formula & case & method & remark & result \\
\hline
Si-O scission by HF$_{2}$⁻(aq) in Si(OH)$_{3}$-OHf(OH)$_{3}$ (Hf silicate cluster) & with 3 extra explicit water molecules and 1 M etchant, via an associative route & ωB97M-V/C-PCM//B3LYP-D4 & this method missed its lab check; includes the metal's uptake of water; the metal may hold too few waters; forms with a further bridge, which can be much lower, were left out & ΔG$_{RC}$ relative to isolated reactants (T = 25 °C) -83.9 kJ/mol \\
H$_{3}$PO$_{4}$ attack on a Ga(OH)$_{2}$(H$_{2}$O)-PH$_{2}$ cluster representing GaP with Ga–P bond rupture in aqueous medium & 4 additional explicit water molecules, 1 M etchant, pathway in which the metal first binds the incoming group & r2SCAN-D4/SMD//B3LYP-D4 & this method missed its lab check; includes the metal's uptake of water; the metal may hold too few waters & ΔG$_{RC}$ relative to isolated reactants (T = 25 °C) -35.6 kJ/mol; ΔG of TS1 for Ga-O bond formation at 25 °C with respect to the separate reactants -4.6 kJ/mol; ΔG for forming the first intermediate, with the bond unbroken and a new non-water ligand on the metal, from the separate reactants at 25 °C -45.4 kJ/mol; ΔG(separated reactants → TS2) at 25 °C (H transfer) 6.6 kJ/mol; Gibbs free energy change at 25 °C from the separated reactants to the second intermediate, with the bond intact and a new non-water ligand on the metal center -18.1 kJ/mol; relative Gibbs energy of the post-reaction complex (25 °C, separated reactants as zero) -40.0 kJ/mol \\
Ti–N bond cleavage in TiF$_{3}$-NHTi(OH)$_{3}$ (a cluster model of an oxidized titanium nitride surface) by HF in aqueous solution & 3 additional explicit water molecules, 1 M etchant, pathway in which the metal first binds the incoming group & r2SCAN-D4/SMD//B3LYP-D4 & this method missed its lab check; includes the metal's uptake of water; the metal may hold too few waters; forms with a further bridge, which can be much lower, were left out & ΔG$_{RC}$ relative to isolated reactants (T = 25 °C) -73.8 kJ/mol; G$_{rel}$ of the Ti–F bond-forming, H-transfer transition state TS1 (25 °C, zero at separated reactants) -51.9 kJ/mol; ΔG(separated reactants → intermediate) at 25 °C, with the bond still intact and a new ligand other than water on the metal -113.6 kJ/mol; Gibbs free energy of TS2 (Ti–N bond cleavage) relative to the separated reactants at 25 °C -79.7 kJ/mol; relative Gibbs energy of the post-reaction complex (25 °C, separated reactants as zero) -167.6 kJ/mol \\
H$_{3}$PO$_{4}$ attack on an Al(OH)$_{2}$(H$_{2}$O)-PH$_{2}$ cluster representing AlP with Al–P bond rupture in aqueous medium & 3 additional explicit water molecules, 1 M etchant, pathway in which the metal first binds the incoming group & ωB97M-V/SMD//B3LYP-D4 & this method missed its lab check; includes the metal's uptake of water; the metal may hold too few waters & ΔG$_{RC}$ relative to isolated reactants (T = 25 °C) -11.9 kJ/mol; ΔG for forming the first intermediate, with the bond unbroken and a new non-water ligand on the metal, from the separate reactants at 25 °C 3.7 kJ/mol; Gibbs free energy change at 25 °C from the separated reactants to the second intermediate, with the bond intact and a new non-water ligand on the metal center -40.6 kJ/mol; Gibbs free energy of TS3 (H transfer) relative to the separated reactants at 25 °C -8.5 kJ/mol; Gibbs free energy of the third intermediate (bond intact, new non-water ligand on the metal) relative to the separated reactants at 25 °C -96.6 kJ/mol; relative Gibbs energy of the post-reaction complex (25 °C, separated reactants as zero) -120.6 kJ/mol \\
the aqueous cleavage of the Zn-O bond of Zn(OH)(H2O)2-OSn(OH)3 (a cluster model of an oxide of In, Ga, Zn or Sn, such as IGZO or ITO) by H2O2 (keeping its O-O bond) & 3 further explicit waters, etchant at 1 mol/L, a path on which the metal first binds the new group & ωB97M-V/C-PCM//B3LYP-D4 & this method missed its lab check; includes the metal's uptake of water; the metal may hold too few waters; forms with a further bridge, which can be much lower, were left out & ΔG$_{RC}$ relative to isolated reactants (T = 25 °C) -112.9 kJ/mol; ΔG of TS1 for Zn-O bond formation at 25 °C with respect to the separate reactants -98.5 kJ/mol; ΔG for forming the first intermediate, with the bond unbroken and a new non-water ligand on the metal, from the separate reactants at 25 °C -104.4 kJ/mol; Gibbs free energy change at 25 °C from the separated reactants to the second intermediate, with the bond intact and a new non-water ligand on the metal center -101.6 kJ/mol; Gibbs free energy of TS3 (Zn-O bond cleavage) relative to the separated reactants at 25 °C -73.3 kJ/mol; relative Gibbs energy of the post-reaction complex (25 °C, separated reactants as zero) -73.7 kJ/mol \\
Ge–Ge oxidation in GeH$_{2}$(GeH$_{3}$)–GeH$_{3}$ (Ge cluster model) by HO$_{2}$⁻(aq) & 1 further explicit water, etchant at 1 mol/L, one-step oxidation & ωB97M-V/C-PCM//B3LYP-D4 & this method missed its lab check; with so few waters the separated reactants lie too high, so the etchant seems too reactive & ΔG$_{RC}$ relative to isolated reactants (T = 25 °C) 37.0 kJ/mol; transition-state Gibbs free energy relative to separated reactants, formation of 2 Ge-O bonds with Ge-Ge and O-O cleavage at 25 °C 93.8 kJ/mol; relative Gibbs energy of the post-reaction complex (25 °C, separated reactants as zero) -322.3 kJ/mol \\
breaking of the Si-O bond of Si(OH)$_{3}$-OH with H$_{3}$PO$_{4}$ as the aqueous etchant & without additional explicit water molecules, etchant 1 mol L⁻¹, associative route & LC-ωPBE-D3(BJ)/SMD//B3LYP-D4 & this method missed its lab check & ΔG$_{RC}$ relative to isolated reactants (T = 25 °C) 14.7 kJ/mol; G$_{rel}$ of the Si–O bond-forming, H-transfer transition state TS1 (25 °C, zero at separated reactants) 56.3 kJ/mol; G$_{rel}$ of the 1st intermediate (adduct, T = 25 °C, referenced to separated reactants) 34.2 kJ/mol; G$_{rel}$ of intermediate 2 (adduct, 25 °C, reference: reactants at infinite separation) 31.9 kJ/mol; Gibbs free energy of TS2 (Si–O bond cleavage) relative to the separated reactants at 25 °C 36.3 kJ/mol; relative Gibbs energy of the post-reaction complex (25 °C, separated reactants as zero) 2.0 kJ/mol \\
In-O bond-breaking step in wet etching of In$_{2}$O$_{3}$ (modeled by the InCl$_{2}$(H$_{2}$O)-OIn(OH)$_{2}$(H$_{2}$O) cluster) by liquid water & +3 explicit H2O, pure H2O, hydrolysis & r2SCAN-D4/SMD//B3LYP-D4 & this method missed its lab check; includes the metal's uptake of water; the metal may hold too few waters; forms with a further bridge, which can be much lower, were left out & ΔG$_{RC}$ relative to isolated reactants (T = 25 °C) -65.3 kJ/mol; relative Gibbs free energy of the In–O cleavage TS at 25 °C (separated reactants = 0) -29.4 kJ/mol; relative Gibbs energy of the post-reaction complex (25 °C, separated reactants as zero) -41.8 kJ/mol \\
the aqueous cleavage of the Si-O bond of Si(OSiH3)3-OSiH3 (a cluster model of SiO2) by HF with HCl & 3 further explicit waters, etchant at 1 mol/L, its parts already together, associative path & ωB97M-V/SMD//B3LYP-D4 & this method missed its lab check & ΔG$_{RC}$ relative to isolated reactants (T = 25 °C) 35.6 kJ/mol; Gibbs free energy of the first transition state (Si-F bond formation and 2 H transfers) relative to the separated reactants at 25 °C 67.4 kJ/mol; G$_{rel}$ of the 1st intermediate (adduct, T = 25 °C, referenced to separated reactants) 65.9 kJ/mol; G$_{rel}$ of intermediate 2 (adduct, 25 °C, reference: reactants at infinite separation) 50.6 kJ/mol; Gibbs free energy of TS3 (Si-O bond cleavage) relative to the separated reactants at 25 °C 50.9 kJ/mol; relative Gibbs energy of the post-reaction complex (25 °C, separated reactants as zero) 29.0 kJ/mol \\
the aqueous cleavage of the Sc-O bond of ScF2(H2O)-OSc(OH)2(H2O) (a cluster model of Sc2O3) by acid hydrolysis with H3O⁺ & 3 further explicit waters, etchant at 1 mol/L, hydrolysis & ωB97M-V/SMD//B3LYP-D4 & this method missed its lab check; includes the metal's uptake of water; the metal may hold too few waters; forms with a further bridge, which can be much lower, were left out & ΔG$_{RC}$ relative to isolated reactants (T = 25 °C) -136.3 kJ/mol; relative Gibbs free energy of the Sc–O cleavage TS at 25 °C (separated reactants = 0) -85.9 kJ/mol \\
reaction of the NH$_{2}$O⁻ ion with SiH$_{2}$(GeH$_{3}$)-H (a cluster model of SiGe) in water that breaks the Si-H bond & with 3 extra explicit water molecules and 1 M etchant, via an associative route & ωB97M-V/SMD//B3LYP-D4 & this method missed its lab check & ΔG$_{RC}$ relative to isolated reactants (T = 25 °C) 28.5 kJ/mol; free energy ΔG of the reaction intermediate referenced to infinitely separated reactants (adduct, 25 °C) 5.7 kJ/mol; Gibbs free energy of TS2 (Si–H bond cleavage with H transfer) relative to the separated reactants at 25 °C 71.0 kJ/mol; relative Gibbs energy of the post-reaction complex (25 °C, separated reactants as zero) -56.9 kJ/mol \\
aqueous cleavage of the Ge-O bond of GeH2(GeH3)-OH (a cluster model of germanium) by water & microsolvated by 3 additional waters, in pure water, associative channel & ωB97M-V/C-PCM//B3LYP-D4 & this method missed its lab check & ΔG$_{RC}$ relative to isolated reactants (T = 25 °C) 15.6 kJ/mol; free energy ΔG of the reaction intermediate referenced to infinitely separated reactants (adduct, 25 °C) 108.5 kJ/mol; relative Gibbs energy of the post-reaction complex (25 °C, separated reactants as zero) 17.3 kJ/mol \\